{"formula": "sodium indate (NaInO2)", "sg": "R-3m", "case": "(0001) biaxial strain, ε = +2.4%", "xc": "LDA", "E_strain [meV atom⁻¹]": 11.90, "average in-plane normal stress (+ tensile, − compressive) [GPa]": 6.368}
{"formula": "hcp Cd", "sg": "P63/mmc", "case": "+1.6% uniaxial strain along [0001], other dimensions held", "xc": "PET-OMat-S (machine-learned potential)", "remark": "doubtful: it relaxed to a cell whose proportions differ from the given one's by over 8%", "E_strain [meV atom⁻¹]": 0.799, "uniaxial tensile stress (negative in compression) [GPa]": 0.675}